Ge3Sn4 (C2/m)
functional: r2SCAN meta-GGA
remark: doubtful: the average over energy may be far from the value at the Fermi level itself, and can even change the other way
density of states within about 0.2 eV of the Fermi level: 0.433 states/eV per atom

Ti₄AuIn₃ (P4/mmm)
functional: r2SCAN+SOC
density of states within about 0.2 eV of the Fermi level: 0.804 states/eV per atom

V₂NbB₄ (Immm)
functional: MS-B86bl
density of states within about 0.2 eV of the Fermi level: 0.385 states/eV per atom

Sn5STe4 (R-3m), on the lattice of Ge5STe4
functional: WC
density of states within about 0.2 eV of the Fermi level: 0.114 states/eV per atom

La₂PdNiSn₂ (P6̄m2)
functional: r2SCAN meta-GGA
remark: doubtful: it relaxed to a cell whose proportions differ from the given one's by over 8%
density of states within about 0.2 eV of the Fermi level: 1.217 states/eV per atom

ScRh₄In₃ (Pmmm)
functional: DFT (PBEsol)
density of states within about 0.2 eV of the Fermi level: 0.277 states/eV per atom

ZnPbTi4N2 (P-6m2), -0.8% biaxial strain in the (0001) plane
functional: DFT-LDA
density of states within about 0.2 eV of the Fermi level: 0.589 states/eV per atom
energy relative to the unstrained cell: 1.178 meV/atom
mean in-plane stress, positive in tension: -1.637 GPa

VTl2F4 (I4/mmm), -1% biaxial strain in the (110) plane
functional: DFT (PBEsol)
density of states within about 0.2 eV of the Fermi level: 0.481 states/eV per atom
spin polarisation near the Fermi level: 74.11 %
largest spin moment on one atom: 1.937 μB
energy relative to the unstrained cell: 0.682 meV/atom
mean in-plane stress, positive in tension: -0.585 GPa

TiSi (P2₁3)
functional: DFT (PBEsol)
density of states within about 0.2 eV of the Fermi level: 0.936 states/eV per atom

UPd₂Al₃ (P6/mmm)
functional: PBEsol+D3(BJ)
remark: not the ground state
density of states within about 0.2 eV of the Fermi level: 1.420 states/eV per atom
spin polarisation near the Fermi level: 70.95 %
largest spin moment on one atom: 1.971 μB
experimental value: ordered moment 0.85 μB (hexagonal, for U)

TiTa₄Mo (F4̄3m)
functional: TPSS
density of states within about 0.2 eV of the Fermi level: 1.308 states/eV per atom

La₃Fe₂O₃P₂ (I4/mmm), shear strain of +3% between the [100] and [001] directions
functional: DFT (PBEsol)
density of states within about 0.2 eV of the Fermi level: 0.381 states/eV per atom
energy relative to the unstrained cell: 2.530 meV/atom
shear stress: 1.860 GPa

Mo₄IrCoSi₂ (P4̄m2)
functional: r2SCAN meta-GGA
density of states within about 0.2 eV of the Fermi level: 0.522 states/eV per atom
spin polarisation near the Fermi level: 64.43 %
shear modulus (Hill average): 69.32 GPa
Young's modulus (Hill average): 190.6 GPa
elastic constant C11: 347.9 GPa
elastic constant C12: 201.0 GPa

SrTeSe₂ (P4mm)
functional: DFT (PBEsol)
remark: doubtful: the k-mesh, or the interpolation on it, may be too coarse
density of states within about 0.2 eV of the Fermi level: 0.026 states/eV per atom

Y3Se4 (R-3m)
functional: SOGGA
density of states within about 0.2 eV of the Fermi level: 0.273 states/eV per atom

Sc₂FeAl₄Sn₂ (I4/mmm)
functional: vdW-DF-cx
density of states within about 0.2 eV of the Fermi level: 0.343 states/eV per atom

ScPt₅Sb (P4/mmm), external pressure of 1.5 GPa
functional: DFT-LDA
density of states within about 0.2 eV of the Fermi level: 0.169 states/eV per atom

SnSe (I4/mmm)
functional: SCAN
density of states within about 0.2 eV of the Fermi level: 0.058 states/eV per atom

AuCuIn2Bi4 (P3m1), -0.5% biaxial strain in the (0001) plane
functional: DFT-LDA
density of states within about 0.2 eV of the Fermi level: 0.481 states/eV per atom

CdAl₇ (Fm3̄m)
functional: BLYP
remark: doubtful
density of states within about 0.2 eV of the Fermi level: 0.382 states/eV per atom

ordered Hf₂In₀.₅Ga₀.₅ (Cmmm)
functional: SCAN+rVV10
density of states within about 0.2 eV of the Fermi level: 0.382 states/eV per atom

CrNi6Sn (P4/mmm), +2% uniaxial strain along [001]
functional: r2SCAN meta-GGA
density of states within about 0.2 eV of the Fermi level: 0.981 states/eV per atom
spin polarisation near the Fermi level: 51.03 %
largest spin moment on one atom: 2.642 μB
energy relative to the unstrained cell: 1.947 meV/atom
uniaxial stress, positive in tension: 2.828 GPa

Ir₄HgGa₃ (P4/mmm)
functional: HSE06 hybrid DFT
density of states within about 0.2 eV of the Fermi level: 0.239 states/eV per atom

Mo₂Ir₃Zn (P4/mmm)
functional: WC
density of states within about 0.2 eV of the Fermi level: 0.546 states/eV per atom

HgGeH₆ (Fm3̄m)
functional: rMS-RPBEl
density of states within about 0.2 eV of the Fermi level: 0.130 states/eV per atom

Pt₅PdZn₄ (P4/mmm)
functional: PBEsol+SOC
density of states within about 0.2 eV of the Fermi level: 0.442 states/eV per atom

Mg₂CdY₃Cu₃ (Amm2), biaxially strained by -2.25% in the (001) plane, cell otherwise fixed
functional: HSE06 hybrid DFT
density of states within about 0.2 eV of the Fermi level: 0.621 states/eV per atom
energy relative to the unstrained cell: 10.30 meV/atom
mean in-plane stress, positive in tension: -3.562 GPa

Hf2InP (P63/mmc)
functional: SCAN+rVV10
density of states within about 0.2 eV of the Fermi level: 0.284 states/eV per atom

NbMo₂S₄Se₂ (P3m1)
functional: r2SCAN+D3(BJ)
density of states within about 0.2 eV of the Fermi level: 0.292 states/eV per atom

MgPt₅Sn (P4/mmm)
functional: DFT-LDA
density of states within about 0.2 eV of the Fermi level: 0.688 states/eV per atom

CrF3 (Pm-3m)
functional: DFT (PBEsol)
density of states within about 0.2 eV of the Fermi level: 0.633 states/eV per atom
mean Fermi velocity: 2.253 10⁵ m/s
spin polarisation near the Fermi level: 99.85 %
largest spin moment on one atom: 2.925 μB
experimental value: CrF3 (rhombohedral VF3 type, R-3c): ordered moment 3 μB (for Cr, neutron diffraction)

ScTaP₂ (P4/mmm)
functional: OFR2
density of states within about 0.2 eV of the Fermi level: 0.490 states/eV per atom
mean Fermi velocity: 6.811 10⁵ m/s